DFT results

Compound  Space group  Theory  Remark  Energy of mixing from HfZrO4 and TiZrO4 in the P21/c structure [meV/atom]
HfO$_{8}$TiZr$_{2}$  P$\bar{1}$  DFT-r2SCAN  doubtful: it includes the strain energy of another functional's geometry  7.898